Simulation summary

* trigonal CrMoN₂ (P3̄m1): revTPSS electronic density of states near the Fermi level (within about 0.2 eV) 0.637 states/eV per atom, mean Fermi speed 4.572 10⁵ m/s
* orthorhombic MnVO₄ (Cmmm): GGA-PBE (remark: doubtful) electronic density of states near the Fermi level (within about 0.2 eV) 0.446 states/eV per atom, spin polarization near the Fermi level 7.41 %
* tetragonal CSi₃ (P4̄m2): LDA electronic density of states near the Fermi level (within about 0.2 eV) 0.128 states/eV per atom
* L21 MnNi₂Si: optB86b-vdW electronic density of states near the Fermi level (within about 0.2 eV) 0.696 states/eV per atom, mean Fermi speed 3.848 10⁵ m/s, spin polarization near the Fermi level -29.97 %, maximum spin magnetic moment on a single atom 3.213 μ_B